formula & space group & theory & density of states within about 0.2 eV of the Fermi level [states/eV per atom] \\
\hline
Ga3Al2N4P & R3m & WC & 0.061 \\